Computed values

rev-vdW-DF2 predicts that the reaction AlH(N(CH3)2)2* → Al(N(CH3)2)2* + H* on Al-terminated NiAl(100) has an aluminum-hydrogen distance in the activated complex (bond being broken) of 3.35 angstrom, a magnitude of the TS imaginary frequency with the slab atoms held fixed of 401 cm^-1 and a ZPE(TS) − ZPE(reactant state) of -0.04 eV.